Simulation summary

| formula | case | functional | d_min(Ta-Cu) [angstrom] | Bader charge of the Ta solute [e] | increase in normal expansion over the pure, solute-free grain boundary [angstrom] |
|---|---|---|---|---|---|
| Ta at the Σ5 [001] symmetric tilt grain boundary with (210) boundary plane in fcc Cu | substituting for Cu, 7.0 solute atoms per nm² | r2SCAN meta-GGA | 2.66 | 1.29 | 0.38 |